Computed values

At the r2SCAN meta-GGA level, an In-site vacancy paired with a substitutional Mo impurity at the In site in bixbyite indium oxide (Ia-3) (charge 0, on the In site with 6 O at 2.18 Å and the In site with 6 O at 2.13 to 2.23 Å, atom: O with 1 Mo at 1.78 Å and 1 In at 2.29 Å, 1.8 Å from the defect) shows a ground-state Bader charge of O of -1.01 e and a Δq_Bader(O) relative to the pristine bulk of 0.28 e. At the r2SCAN meta-GGA level, interstitial Pd in a-SiN:H with 20 at.% H (defect charge 0, ensemble average over cells) (remark: not checked against measurements; the glass is a bond-switching model; the guest binds to a flaw of the glass in some cells) shows a migration barrier over 10 Å from the lowest-energy site of 1.45 eV. At the r2SCAN on r2SCAN+rVV10 geometries level, one triplet O2 molecule in vitreous ZrSiO4 (site of lowest insertion energy in one supercell, nearest atom of the unperturbed glass 2.42 Å from its center, tightest contact O–O 2.60 Å) (remark: not checked against measurements; a learned potential made the glass; the search can miss sites where the gas takes an electron or reacts) shows a solution energy (relative to the free gas, negative if bound) of 0.32 eV. According to r2SCAN+rVV10, the reaction O-H* + GeH4 → O-GeH3* + H2 (first ligand exchange) on hydroxylated α-cristobalite SiO2(101) (single silanols, 4.9 OH/nm²) (lateral cell size 1.63 nm²) has a Ge–O interatomic distance for the new bond in the product structure of 1.80 Å. According to optB88-vdW//rev-vdW-DF2, NH2 adsorbed on Al/Ru-terminated RuAl(110) (lateral cell area: 1.01 nm²) (remark: not checked against measurements; lies above a mixture of thinner and denser layers in rev-vdW-DF2) has an average formation energy per adsorbate with respect to NH3 and H2 gases, 12.8 adsorbates/nm² of -0.18 eV. At the HSE06 hybrid DFT level, a H interstitial paired with a substitutional B impurity at the Mg site in rock salt magnesium oxide (charge +1, spin 1/2, about Cs symmetry, nucleus: O with 1 H at 1.15 Å and 5 Mg at 2.12 to 2.14 Å, 2.62 Å from the atom with the most spin) (remark: this charge is never the stable one) shows a principal component of A(¹⁷O) with the smallest absolute value of -111 MHz, a ¹⁷O A-tensor eigenvalue of intermediate magnitude of -111 MHz, a largest-magnitude principal value of the ¹⁷O hyperfine tensor of -190 MHz and a core-polarisation term of the isotropic ¹⁷O HFCC of 20.5 MHz. At the PBEsol on HSE06 geometries level, Ni on La's site in hexagonal La2O3 (P-3m1) (charge +1, spin 2, about Cs symmetry, nucleus: O with 1 Ni at 1.93 Å and 3 La at 2.35 Å, 1.93 Å from the atom with the most spin) (remark: a lower, rearranged state exists) shows an isotropic ¹⁷O hyperfine constant A_iso of -10.8 MHz, a ¹⁷O anisotropic HFCC A_aniso (A∥ = A_iso + 2A_aniso) of -6.89 MHz, a ¹⁷O nuclear quadrupole coupling e²Qq/h of -4.66 MHz and an integrated spin magnetization in the atom's Voronoi volume of 0.241 electrons. At the HSE06 hybrid DFT level, Os on Ga's site in β-Ga2O3 (C2/m) (charge +2, spin 3/2, on the Ga site with 6 O at a mean 2.00 Å, about Cs symmetry, nucleus: Ga with 4 O at 1.82 to 1.92 Å, 3.39 Å from the atom with the most spin) (remark: the isotropic part lacks core polarization) shows a principal value of A(⁶⁹Ga) closest to zero of 8.15 MHz, a ⁶⁹Ga A-tensor eigenvalue of intermediate magnitude of 8.16 MHz and a ⁶⁹Ga principal hyperfine coupling constant (largest in magnitude) of 12.0 MHz. According to r2SCAN meta-GGA, an O atom (neighbours Zn at 1.81 Å (which has 3 O), Ga at 1.86 Å (4 O), Zn at 1.99 Å (4 O); 2.44 Å from the defect) at an O vacancy (charge +2; the missing O was bonded to 1 Ga and 3 Zn; nearest metals Ga at 2.1 Å, Zn at 2.4 Å, Zn at 2.4 Å, Zn at 2.6 Å and Zn at 3.3 Å) in amorphous gallium zinc oxide with an atomic Ga:Zn ratio of 1:2 (remark: such values missed their lab check; a learned potential made the glass; includes a lasting rearrangement of the glass) has a ¹⁷O quadrupole coupling constant (C_Q) of 4.70 MHz and an electric-field-gradient (EFG) asymmetry η of 0.48. According to r2SCAN-D4/SMD//B3LYP-D4 with no outer waters, the aqueous complexation reaction [Ir(H2O)6]3+ + C2H3N3 = [Ir(C2H3N3)(H2O)5]3+ + H2O (ligand, in any protonation state: 1,2,4-triazole) (remark: the same calculation in ωB97M-V/SMD missed its lab check; the method's mean absolute error on like measurements is 10.1 log units) has a log10 of the stability constant at 25 °C of 12.5. According to rev-vdW-DF2, the reaction SiH2OH* → SiHOH* + H* on Ru(10-11) has a TS imaginary mode frequency with a frozen slab (absolute value) of 120 cm⁻¹, a net Bader charge of the adsorbate at the transition state of 0.26 e and a zero-point energy correction to the forward activation energy of -0.02 eV. At the optB88-vdW//rev-vdW-DF2 level, Co(CH2CHCH2)(CO)3 on the Co/Si-terminated (100) surface of CoSi at an initial Cl coverage of 6.4 atoms nm⁻² (lateral cell area: 1.56 nm²) (remark: the same calculation in rev-vdW-DF2 missed its lab check on clean surfaces; the surface itself rearranges; the layer rearranges into a higher form than its reference, and a lower one may exist; an adsorbed state may be short-lived) shows a ΔE_ads relative to the clean surface (positive = weaker adsorption) of 1.26 eV. At the r2SCAN meta-GGA level, an O atom (bonded to 1 Ga and 3 Zn; 3.06 Å from the defect) at an O vacancy with one H 2.7 Å away (charge -1; as H on metal; the missing O was bonded to 1 In, 1 Ga and 1 Zn; the metals nearest to the vacant site are Ga at 1.6 Å, Zn at 1.7 Å, In at 2.3 Å, Zn at 3.2 Å and Zn at 3.7 Å) in amorphous In-Ga-Zn-O (In:Ga:Zn = 5:1:6) (remark: such values missed their lab check; a learned potential made the glass; it may ionize in a larger cell; metals trap two of the electrons, and in HSE06 such forms are almost never as stable as charge +1) shows a ¹⁷O quadrupole coupling constant (C_Q) of -1.77 MHz and an electric-field-gradient (EFG) asymmetry η of 0.71. According to harmonic transition-state theory on optB88-vdW//rev-vdW-DF2, the reaction Ni(Me-amd)2* → Ni(Me-amd)* + Me-amd* on Al/Ni-terminated NiAl(110) precovered with 1.8 CH3CH(CH2)CH3 per nm² (1.64 nm² cell, Me-amd: N,N'-dimethylacetamidinate) (remark: the same calculation in rev-vdW-DF2 missed its lab check on clean surfaces' barriers; may be too fast, as any rise to the separated fragments isn't counted) has a base-10 logarithm of the forward reaction rate constant in s⁻¹ at 200 °C of 5.2, a base-10 logarithm of the forward reaction rate constant in s⁻¹ at 300 °C of 6.8, a base-10 logarithm of the forward reaction rate constant in s⁻¹ at 400 °C of 7.9 and a log10 of the reactive sticking probability at 300 °C, assuming no blocking by the layer of 0.0. At the RPBE//rev-vdW-DF2 level, CH3C(C)NH(ads) → CH3CNH(ads) + C(ads) on Pt(111) (remark: not checked against measurements) shows an energy of reaction with all species adsorbed separately of -0.01 eV. At the optB88-vdW//rev-vdW-DF2 level, Si3H8 adsorbed on Si-terminated IrSi(011) (axes b < a < c) precovered with 2.5 CH2CHCH2 per nm² (lateral cell area: 1.57 nm²) (remark: the same calculation in rev-vdW-DF2 missed its lab check on clean surfaces; it may split as it lands; an adsorbed state may be short-lived; it binds differently on the clean surface) shows a ΔE_ads relative to the clean surface (positive = weaker adsorption) of 0.04 eV. According to r2SCAN meta-GGA, an O atom (bonded to 4 In; 2.71 Å from the defect) at an O vacancy holding two H (charge 0; as two H on metals; the missing O was bonded to 3 In; nearest metals In at 1.8 Å, In at 2.2 Å, In at 2.3 Å, In at 3.1 Å and In at 3.3 Å) in amorphous indium zinc oxide with an atomic In:Zn ratio of 5:1 (remark: such values missed their lab check; a learned potential made the glass; includes a lasting rearrangement of the glass) has a ¹⁷O quadrupole coupling constant (C_Q) of 2.66 MHz and an electric-field-gradient (EFG) asymmetry η of 0.85. At the TASK on r2SCAN geometries level, MgZnO2, Pmc2₁ phase, with 6.25% of Mg replaced by Nb (1.3 × 10^21 cm^-3) (chemically ordered alloy, periodic neutral impurities, r2SCAN lattice of the undoped host, spin-orbit coupling neglected) (remark: not checked against measurements) shows an average energy of the spin-minority Nb d-derived level within the conduction band, referenced to the valence-band maximum of 6.49 eV, an E − E_V at the bottom of the minority-spin Nb d conduction-band level of 6.14 eV, an upper band edge of the Nb d level (minority spin) in the CB above the VB edge of 7.04 eV, an electron filling of the minority-spin niobium d level within the conduction band of 0.0 % and a Nb character of the minority-spin Nb d resonance in the conduction band of 59 %. At the r2SCAN+rVV10 level, the band of the twist of NH2 bonded to two Si (mixed with the Mo-N stretch of N bonded to Mo and Si; Si-N stretch of N bonded to Mo and Si; one mode per cell) at the reacting site after the step N-MoF5* + N2H4 → N-MoF4(NHNH2)* + HF (earlier: MoF6 binds at N-H and loses F as HF; one surface proton had also moved) on β-Si3N4(0001) with NH2 and NH coverages of 6.0 and 6.0 nm⁻² (A_cell = 1.5 nm²) (remark: the product may have lower forms) shows a weight of the assigned motion in the band of 53 %. At the PBEsol on HSE06 geometries level, a substitutional Y impurity at the Hf site paired with a substitutional Ti impurity at the Hf site in ordered Hf0.5Zr0.5O2 (Pc) (ferroelectric orthorhombic phase with alternating (001) planes of Hf and Zr, q = 0, S = 1/2, near-C1 symmetry) (remark: a lower, rearranged state exists) shows a sum of Hf atomic spin populations of -0.01 electrons, a sum of O atomic spin populations of 1.04 electrons, a sum of Ti atomic spin populations of -0.02 electrons, a sum of Y atomic spin populations of 0.00 electrons and a sum of Zr atomic spin populations of -0.01 electrons. At the ωB97M-V//ωB97X-D3(BJ) level, the gas-phase dissociation SbCl2(OSiMe3)⁻ → SbCl(OSiMe3) + Cl⁻ (remark: not checked against measurements) shows an E_diss at 0 K of 1.53 eV. According to r2SCAN+rVV10, wurtzite GaN with Zn on 8.33% of the cation sites and Ti on 8.33% of the cation sites ((0001) film at -2% biaxial strain, one quasi-random Ga40Zn4Ti4N48 cell) has an average Bader charge of Ti of 2.04 e. At the r2SCAN+rVV10 level, monolayer Al2SeTe2 in the α-In2Se3 structure with atomic sequence Se–Al–Te–Al–Te from bottom to top (fixed-cell uniform reversal beginning at 4-fold metal down, 6-fold up, s measured as path length over all atoms, polar form with bottom 4-fold metal) (remark: not checked against measurements) shows a relative energy ΔE at path coordinate s = 2.9 Å of 151.4 meV per 5-atom cell, a relative energy ΔE at path coordinate s = 3.31 Å of 159.4 meV per 5-atom cell, a relative energy ΔE at path coordinate s = 3.61 Å of 152.6 meV per 5-atom cell, a relative energy ΔE at path coordinate s = 3.9 Å of 135.8 meV per 5-atom cell, a relative energy ΔE at path coordinate s = 4.24 Å of 111.1 meV per 5-atom cell and a relative energy ΔE at path coordinate s = 4.54 Å of 92.9 meV per 5-atom cell. At the HSE06-D3(BJ)//r2SCAN+rVV10 with a ωB97M-V cluster correction level, the reaction SnCl3* + H* → SnCl2* + HCl(g) (elimination from an adsorbed fragment; the group's Cl leaves with the other site's H, and its Sn atom bonds to that site) at two bonded surface atoms (Ge-SnCl3 and Ge-H) on Si(110) (rest of the surface covered with H) (lateral cell size 1.25 nm²) (remark: not checked against measurements; no saddle was found) shows an activation energy of 2.29 eV and an overall E_a (max. rise from any state to a later state, incl. desorption) of 2.29 eV.